| formula | symmetry | functional | result |
|---|---|---|---|
| (NH4)2Cu2P6O18·8H2O | P-1 | HSE06 hybrid DFT | largest unsigned sphere-projected magnetic moment among copper sites 0.81 μ_B |
| La3Au4Ge4 (lanthanum gold germanide) | Immm | r2SCAN meta-GGA | Re(ε) at 633 nm 3.6; imaginary part of the dielectric function at 633 nm 17 |